According to r2SCAN, an O atom (bonded to 1 In, 1 Ga and 2 Zn; 2.89 Å from the defect) at interstitial H (charge -1; as a hydroxyl; nearest metals Zn at 2.7 Å, In at 2.7 Å, Ga at 3.0 Å, Ga at 3.1 Å and In at 3.2 Å) in low-density amorphous InGaZnO₄ (5.24 g/cm³) (remark: such values missed their lab check; a learned potential made the glass; metals trap two of the electrons, and in HSE06 such forms are almost never as stable as charge +1; includes a lasting rearrangement of the glass) has an oxygen-17 quadrupolar coupling C_Q of -3.00 MHz and an asymmetry parameter of the nuclear quadrupole interaction of 0.46.